formula	case	theory	remark	result
Σ31 (651)[-111] symmetric tilt grain boundary in CsCl-type RuAl	-	r2SCAN meta-GGA	not checked against measurements	grain boundary energy per unit area 1.579 J/m²; Vxs/A 0.26 Å
Σ9 (110) twist grain boundary in fcc Ir	-	RPBE	the same calculation in r2SCAN missed its lab check	grain boundary energy per unit area 1.851 J/m²
Σ3 (112)[1-10] symmetric tilt grain boundary in bcc W	-	RPBE	the same calculation in r2SCAN missed its lab check	grain boundary energy per unit area 0.708 J/m²
Sigma-3 (7 7 -11)/(-5 -5 13)[1-10] asymmetric tilt grain boundary in face-centered cubic Cu	-	RPBE	the same calculation in r2SCAN missed its lab check; a lower structure may exist	grain boundary energy per unit area 0.529 J/m²
β-Sn (334)[1-10] symmetric tilt grain boundary	-	RPBE	the same calculation in r2SCAN missed its lab check; a lower structure may exist; the boundary is a wide layer	grain boundary energy per unit area 0.223 J/m²
the Σ5 (210)[001] symmetric tilt grain boundary in CsCl-type NiAl	-	RPBE	not checked against measurements	grain boundary energy per unit area 0.974 J/m²
(21-31) twin boundary in hcp ruthenium	-	DFT (PBEsol)	the same calculation in r2SCAN missed its lab check	grain boundary energy per unit area 2.117 J/m²
Σ57 (445)[1-10] symmetric tilt grain boundary in fcc Al	-	r2SCAN meta-GGA	this method missed its lab check	grain boundary energy per unit area 0.458 J/m²; Vxs/A 0.26 Å
Σ15 (5-12)[11-2] symmetric tilt grain boundary in bcc Mo	-	r2SCAN meta-GGA	this method missed its lab check	grain boundary energy per unit area 2.164 J/m²; Vxs/A 0.27 Å
Σ3 (10-10) twin boundary in corundum Al2O3	-	DFT (PBEsol)	not checked against measurements	grain boundary energy per unit area 0.276 J/m²
(011) twin boundary of TiSi2 in its C54 structure	with a the shortest axis and c the longest	DFT (PBEsol)	not checked against measurements	grain boundary energy per unit area 0.376 J/m²
Σ51 (551)[1-10] symmetric tilt grain boundary in CsCl-type RhAl	-	DFT (PBEsol)	not checked against measurements	grain boundary energy per unit area 1.470 J/m²
the Σ13 (320)[001] symmetric tilt grain boundary in fcc Rh	-	DFT (PBEsol)	the same calculation in r2SCAN missed its lab check	grain boundary energy per unit area 1.682 J/m²
Σ59 (553)[1-10] symmetric tilt grain boundary in rock-salt TiC	-	RPBE	not checked against measurements	grain boundary energy per unit area 2.128 J/m²
the (11-20) twin boundary in WC-type TaN	-	DFT (PBEsol)	not checked against measurements	grain boundary energy per unit area 0.917 J/m²
hcp Hf (11-23)[1-100] symmetric tilt grain boundary	-	RPBE	the same calculation in r2SCAN missed its lab check; the boundary is a wide layer	grain boundary energy per unit area 0.877 J/m²